{"formula": "amorphous As26Ge21Te43Se10", "xc": "r2SCAN+rVV10", "remark": "a learned potential made the glass; its conductivities tend to be high", "amorphous limit of thermal conductivity (Cahill–Pohl) at 300 K [W/(m K)]": 0.27, "Cahill minimum lattice thermal conductivity κ_min at high temperature [W/(m K)]": 0.27, "speed of sound (longitudinal) [km/s]": 2.35, "transverse elastic wave velocity [km/s]": 1.27}